Simulation summary

r²SCAN+rVV10 gives Tl2LaNpS4 [P2/m] a hole mass (along b) of 0.71 m_e and a hole mass (along [101]) of 1.3 m_e.
r²SCAN+rVV10 gives rubidium lanthanum bismuth telluride (Rb2LaBiTe4) [P2/m] a hole mass (along b) of 0.41 m_e, a hole mass (at 4° from the normal to the bc plane) of 1.6 m_e and a hole mass (at 4° from c) of 3.4 m_e.